When the $\mathrm{F_{S}}$ defect in AgGaS$_4$Si [I$\bar{4}$] is calculated with r2SCAN with HSE06 band edges, the full width at half maximum of the emission band at room temperature for hole capture at charge 0 is 0.55 eV. We ran r2SCAN+U on W10O29 [P2/m] and found that its saturation magnetization is 0.005 T and its P(E$_F$) is 7 %. When the $\mathrm{V_{Ag}}$ defect in Ag$_3$AuSSe [I2$_1$3] (site 12b at 0.86 0 0.25, in the growth that favours it most) is calculated with r2SCAN with HSE06 band edges, the E$_f$(q = 0, E$_F$ = E$_{VBM}$) is 0.67 eV and the E$_f$(q = -1, E$_F$ = E$_{VBM}$) is 0.70 eV. When zinc beryllium sulfide (ZnBe$_2$S$_3$) [Fdd2] is calculated with r2SCAN with HSE06 band edges, the p-type Fermi-level pinning energy relative to the valence band maximum is -0.28 eV and the n-type Fermi-level limit below the conduction band edge is 0.67 eV. When the ordered Sr$_{0.5}$Ca$_{0.5}$Se$_{0.5}$S$_{0.5}$ (10$\bar{1}$7) surface [R3m] (outermost layer a half-occupied layer of Se, subsurface Ca, from the bulk band edges) is calculated with r2SCAN+rVV10, the conduction band minimum below the vacuum level is 2.7 eV. We ran HSE06 on a learned potential's paths on Ba vacancy hopping in tetragonal barium molybdate (ion charge: 2, path: the easiest) and found that its migration barrier is 1.55 eV. We ran r2SCAN+rVV10 on ordered PtTe$_{0.5}$Se$_{0.5}$ [R3m] and found that its formation enthalpy is -0.3 eV per atom. We ran r2SCAN+rVV10 on a (100) slab of copper tin telluride (Cu$_5$Sn$_2$Te$_7$) [C2] (outermost layer Cu, subsurface CuTe) and found that its E$_{vac}$ − E$_F$ is 4.9 eV. When the BaClNO$_3$ (101) surface [Pnma] (outermost layer Cl, subsurface Ba) is calculated with r2SCAN meta-GGA, the energy of filled surface states above the top of the valence band is 0.38 eV, the surface LUMO depth below the bulk conduction band minimum is 0.21 eV and the direction-averaged surface stress (tensile positive) is 0.4 N/m. When the GeKNaO$_3$ (100) surface [Pna2$_1$] (outermost layer Na (out of KNaGeO), subsurface O, KGeO (out of KNaGeO), O, O and KNaGeO, from the bulk band edges) is calculated with HSE06 hybrid DFT, the ionization potential is 5.5 eV. When a random alloy of Zr0.486Ce0.514O2 [Fm-3m] is calculated with r2SCAN meta-GGA, the average Zr–O nearest-neighbor distance is 2.26 Å and the average Ce–O nearest-neighbor distance is 2.34 Å. We ran r2SCAN+rVV10 on AuO$_4$Sb [Cmmm] and found that its exfoliation energy per unit area is 31.1 meV/Å², its energy of exfoliation is 104 meV per atom and its ionisation energy of the monolayer is 7.78 eV. We ran r2SCAN with HSE06 band edges on the $\mathrm{As_{i}}$ defect in luzonite Ga$_{0.75}$Al$_{0.25}$As (in the growth that favours it most) and found that its defect formation enthalpy with the Fermi energy at midgap is 3.70 eV. We ran r2SCAN with HSE06 band edges on the $\mathrm{S_{N}}$ defect in c-zirconium(IV) nitride (in equilibrium with the phases into which the crystal would decompose) and found that its E$_f$(q = +1, E$_F$ = E$_{VBM}$) is 2.40 eV and its E$_f$(q = 0, E$_F$ = E$_{VBM}$) is 3.96 eV. When the $\mathrm{V_{Ag}}$ defect in AgCu$_2$PSe$_4$ [I$\bar{4}$2m] is calculated with HSE06 hybrid DFT, the acceptor level (-1/0) above E$_v$ is 0.04 eV and the acceptor level (-1/0) below E$_c$ is 1.21 eV. We ran PBE0 on the $\mathrm{V_{B}}$-$\mathrm{Mg_{B}}$ complex in zinc blende boron nitride (remark: Mg_B–v_B can rearrange into a lower defect) and found that its E$_{bind}$ ($\mathrm{Mg_{B}}^{-1}$ + $\mathrm{V_{B}}^{0}$ -> ($\mathrm{Mg_{B}}$-$\mathrm{V_{B}}$)$^{-1}$, positive = bound) is 0.10 eV, its E$_{bind}$ ($\mathrm{Mg_{B}}^{-1}$ + $\mathrm{V_{B}}^{-1}$ -> ($\mathrm{Mg_{B}}$-$\mathrm{V_{B}}$)$^{-2}$, positive = bound) is -0.21 eV and its E$_{bind}$ ($\mathrm{Mg_{B}}^{-1}$ + $\mathrm{V_{B}}^{-2}$ -> ($\mathrm{Mg_{B}}$-$\mathrm{V_{B}}$)$^{-3}$, positive = bound) is -0.22 eV. We ran r2SCAN with HSE06 band edges on the $\mathrm{Zr_{Y}}$ defect in yttrium carbodiimide [R$\bar{3}$c] and found that its donor level (0/+1) above E$_v$ is 3.86 eV, its donor level (0/+1) below E$_c$ is 1.36 eV, its acceptor level (-1/0) above E$_v$ is 4.15 eV, its acceptor level (-1/0) below E$_c$ is 1.08 eV, its double acceptor level (-2/-1) above E$_v$ is 4.71 eV and its double acceptor level (-2/-1) below E$_c$ is 0.51 eV. We ran r2SCAN with HSE06 band edges on the $\mathrm{Ta_{Li}}$ defect in ferroelectric lithium niobate (remark: further charges may be stable) and found that its full width at half maximum of the emission band at room temperature for hole capture at charge +3 is 0.55 eV. We ran r2SCAN meta-GGA on the calcite-type indium borate (10$\bar{1}$4) surface (outermost layer O, subsurface InBO) and found that its surface energy σ is 0.9 J/m2. We ran r2SCAN meta-GGA on the (001) surface of UFeGa5 [P4/mmm] (ending in half a plane of Fe over 2 Ga) and found that its surface energy σ is 1.6 J/m2. We ran r2SCAN meta-GGA on a (131) slab of niobium tungsten boride (NbWB$_3$) [Cmcm] (outermost layer B, subsurface B and W) and found that its Δz of surface B (positive away from the slab center) is -0.06 Å. When the $\mathrm{V_{In}}$ defect in luzonite-type In$_{0.25}$Ga$_{0.75}$N (in equilibrium with the phases into which the crystal would decompose) is calculated with r2SCAN with HSE06 band edges, the E$_f$(q = +3, E$_F$ = E$_{VBM}$) is 3.84 eV, the E$_f$(q = +2, E$_F$ = E$_{VBM}$) is 5.12 eV, the E$_f$(q = 0, E$_F$ = E$_{VBM}$) is 5.80 eV, the E$_f$(q = -1, E$_F$ = E$_{VBM}$) is 7.37 eV, the E$_f$(q = -2, E$_F$ = E$_{VBM}$) is 9.41 eV and the E$_f$(q = -3, E$_F$ = E$_{VBM}$) is 11.84 eV. We ran r2SCAN+rVV10 on HfVS4 [C2/m] and found that its exfoliation energy per unit area is 20.6 meV/Å², its energy of exfoliation is 71 meV per atom, its exfoliation energy E$_{exf}$ referenced to a more stable stacking sequence is 21.2 meV/Å², its monolayer DOS at E$_F$ is 0.23 per eV per atom and its monolayer band overlap is 0.38 eV. We ran r2SCAN with HSE06 band edges on Cl on O's site in LaRhO3 [Pnma] (site 8d at 0.2 0.55 0.7) (remark: further charges may be stable) and found that its full width at half maximum of the emission band at room temperature for hole capture at charge 0 is 0.29 eV.